According to DFT-LDA, Sc<sub>5</sub>PSe<sub>4</sub> (I4/m) has a density of states within about 0.2 eV of the Fermi level of 0.522 states/eV per atom.
At the BEEF-vdW level, Co<sub>3</sub>Fe<sub>2</sub>Ge (P-3m1) shows a net moment of 1.70 μB per atom.
According to MACE-MPA-0 (machine-learned potential), GaCoCu<sub>2</sub>Se<sub>4</sub> (I-42m) has a volume of 21.7 Å³ per atom.
According to r²SCAN+D3(BJ)-ATM, C<sub>51</sub>H<sub>33</sub>Cl<sub>3</sub>O<sub>4</sub>S<sub>4</sub> (P1) (at 2 GPa) (remark: doubtful: the cell isn't fully relaxed) has a hole mass (harmonic mean over directions) of 3.833 m_e.
According to r2SCAN meta-GGA, SnGa<sub>2</sub>MgO<sub>6</sub> (R3) has a hole mass (harmonic mean over directions) of 1.655 m_e and a median energy of the optical transitions of 10.29 eV.
At the rVV10 level, RhMnO<sub>4</sub> (P2<sub>1</sub>) shows a volume of 11.4 Å³ per atom.
According to HSE03, Fe<sub>2</sub>TiScC (P4/mmm) (keeping the ScMnFe<sub>2</sub>C lattice) has a calculated band gap of 0.00 eV.
According to DFT (PBEsol), GaNi<sub>7</sub> (I4/mmm) has an elastic constant C13 of 182.0 GPa, an elastic constant C33 of 295.7 GPa, an elastic constant C44 of 134.0 GPa, a largest spin moment on one atom of 0.490 μB, a Poisson's ratio (Hill average) of 0.309 and a longitudinal speed of sound in a polycrystal of 6.094 km/s.
According to HSEsol, Heusler InFeCo<sub>2</sub> (Fm-3m) has a bulk modulus of 73 GPa.
According to r2SCAN meta-GGA, molybdenum monocarbide (P6<sub>3</sub>/mmc) has an energy of formation of -0.03 eV per atom. As measured, MoC (phase not stated) has a formation enthalpy of -2 kcal/mol (298 K).
At the r2SCAN meta-GGA level, In<sub>2</sub>Au (Pnma) ((010) biaxial strain, ε = +1%) shows an energy relative to the unstrained cell of 1.191 meV/atom and a mean in-plane stress, positive in tension of 0.773 GPa.
At the DFT (PBEsol) level, Zn<sub>3</sub>Cr (I4/mmm) (moments aligned ferromagnetically) shows a net moment of 0.65 μB per atom.
At the r²SCAN+rVV10 level, Al<sub>5</sub>Pt<sub>2</sub>Ti (P2/m) shows an energy of formation of -0.56 eV per atom.
At the r2SCAN meta-GGA level, NaCl-type zirconium monosulfide shows a mean Fermi velocity of 8.084 10⁵ m/s and an energy relative to the P4/nmm structure of 103.8 meV/atom.
At the RPA@r²SCAN level, Sn<sub>2</sub>C (Fm-3m) shows an energy of formation of 1.39 eV per atom.
According to r2SCAN meta-GGA, monoclinic Cu4Ge2TeSSe4 (No. 8) ((010) in-plane biaxial strain of -1%) has an energy relative to the unstrained cell of 1.916 meV/atom and a mean in-plane stress, positive in tension of -1.312 GPa.